With r2SCAN, we obtain for ordered Zr0.5Ti0.5Se0.5Te1.5 (space group Pm) a DOS within ~0.4 eV of E_F of 0.363 states/eV per atom. Calculations on a neutral In vacancy in InGa3N2As2 (space group P3m1) (32-atom cell) with rMS-RPBEl (remark: doubtful) yield a net spin magnetization integrated over the cell of 0.999 μB. With HSE06, we obtain for a tellurium-for-antimony substitution (5-fold site) in a sheet of AuSb2S2 (site fraction 1/8) (remark: doubtful: it includes the strain energy of another functional's geometry) an energy of substitution of 0.86 eV. With PBEsol, we obtain for the (100) facet of V5Mo2 (space group C2/m) (film 9.0 angstroms in thickness) a work function Φ of 3.89 eV.